According to AM05, Sn_Al in AlCuAg₂ in P4mm (1 in 8) (remark: doubtful: it includes the strain energy of another functional's geometry) has a substitution energy E_sub of 1.00 eV. According to HSE06, Mn_W in scheelite strontium tungstate (1 in 8) has a substitution energy E_sub of 5.97 eV. At the rVV10 level, Mg substituting for Pt (site 3 of 3) in PtS in P42/m (1 in 16) (remark: doubtful: it includes the strain energy of another functional's geometry) shows a substitution energy E_sub of -1.84 eV. At the PBEsol level, Se_O (site 1 of 4) in strontium orthogermanate in P2₁/c (1 in 16) shows a substitution energy E_sub of 3.43 eV. According to optB88-vdW, W_Mo (site 1 of 2) in α-nickel molybdate in C2/m (1 in 4) (remark: doubtful: it includes the strain energy of another functional's geometry) has a substitution energy E_sub of -0.76 eV. At the HSE06 level, Ge_As (site 1 of 2) in Ga₅As₃Se₃ in Pmm2 (1 in 12) (remark: doubtful: it includes the strain energy of another functional's geometry) shows a substitution energy E_sub of 1.73 eV. At the r2SCAN+D3(BJ)-ATM level, Ga_V (site 2 of 2) in SnV₂TaS₈ in P2/m (1 in 4) (remark: doubtful: it includes the strain energy of another functional's geometry) shows a substitution energy E_sub of 1.74 eV. At the PBEsol level, Hf_Pd in In₃Pd₂ in P3̄m1 (1 in 12) (remark: doubtful) shows a substitution energy E_sub of 2.02 eV. At the PBEsol level, Hg_Au (next to 2 Au and 8 Cu) in AlCu₄Au₅ in P4/mmm (1 in 20) shows a substitution energy E_sub of 0.28 eV. According to r2SCAN+D4, Tl substituting for Cd in CdP2 in Pna21 (1 in 8) has a substitution energy E_sub of 1.46 eV. At the PBEsol level, Sn_As (site 1 of 7) in Al₇InAs₇Sb in Cm (1 in 21) shows a substitution energy E_sub of 2.14 eV. According to r2SCAN, Sn substituting for Nb (next to 1 C and 5 N) in Ti5Nb3C2N6 in Pm (1 in 6) has a substitution energy E_sub of 5.50 eV. At the PBEsol level, Y_Hf in Al₅Cr₂Hf in C2/m (1 in 4) (remark: doubtful: the cells may be in different spin or electronic states, so their differences needn't come from the stated change) shows a substitution energy E_sub of 0.03 eV. According to PET-OMat-S (machine-learned potential), P_Se in NpOSe in P4/nmm (1 in 8) has a substitution energy E_sub of 1.67 eV. At the PET-MAD-S 1.6 (machine-learned potential) level, Te_Po in MgSr₂PoO₆ in C2/m (1 in 4) shows a substitution energy E_sub of -2.22 eV. At the HSE06 level, Sn substituting for Al (site 1 of 2) in InAl3P4 in P-4m2 (1 in 12) (remark: doubtful: the cell isn't fully relaxed) shows a substitution energy E_sub of 2.44 eV. According to r2SCAN, Co_Pt in CuPtZr₄ in P4/mmm (1 in 4) has a substitution energy E_sub of 1.73 eV. At the PBEsol level, Sb_In in InPd₃ in Pm3̄m (1 in 8) shows a substitution energy E_sub of -0.20 eV. At the r2SCAN+SOC level, Sb_Se in Al₂CuSe₄ in P4̄2m (1 in 16) (remark: doubtful: it includes the strain energy of another functional's geometry) shows a substitution energy E_sub of 1.45 eV. According to PBEsol+D3(BJ), Sb substituting for As (site 1 of 4) in anorpiment (As2S3) in P-1 (1 in 16) (remark: doubtful: it includes the strain energy of another functional's geometry) has a substitution energy E_sub of -0.23 eV. According to PBEsol+D3, Ge_As (site 3 of 4) in Al₃Ga₄As₄Sb₃ in P1 (1 in 8) (remark: doubtful: it includes the strain energy of another functional's geometry) has a substitution energy E_sub of 1.03 eV. At the mBEEF level, In_Sc (6-fold site) in Sc₇Cl₁₂ in R3̄ (1 in 14) (remark: doubtful: it includes the strain energy of another functional's geometry) shows a substitution energy E_sub of 1.54 eV. According to PBEsol, Ga_Al (8-fold site) in Al₃Pd₅ in Pbam (1 in 12) has a substitution energy E_sub of 0.52 eV. According to PBEsol, Ge_Fe in Fe₂Cs₄O₅ in C2/c (1 in 8) (remark: not the ground state) has a substitution energy E_sub of -1.73 eV.